DFT results

compound; case; theory; remark; net energy change from isolated reactants to isolated products [eV]; energy of the adsorbed products relative to the separated reactants [eV]; desorption energy E_des of the volatile product [eV]
amorphous SiO2 with 4.1 OH per nm²; etch step (*O)3SiF + H2O(g) + H2O(g) → (*O)2SiF(OH) + *OH + H2O(g) (H2O breaking the Si-O back bond, with a second H2O as the proton's relay), at the Si that starts bonded to F at 1.58, O at 1.60, O at 1.61 and O at 1.63 Å, whose 1.61 Å bond breaks, 1.45 nm² cell; RPBE//r2SCAN+rVV10; "not checked against measurements; one patch of a glass that a learned potential made; one site of one small amorphous model; other bonds change too; the reference surface relaxed to a lower form; the surface is metastable, as it has a lower form"; -1.06; -1.40; 0.33